Within hybrid DFT (HSE06), Cu$_2$ZnGeTeS$_3$ (space group Cm, #8) is found to have an excess enthalpy over a mechanical mixture of I$\bar{4}$2m Cu$_2$ZnGeTe$_4$ and I$\bar{4}$2m Cu$_2$ZnGeS$_4$ of 35.63 meV atom⁻¹.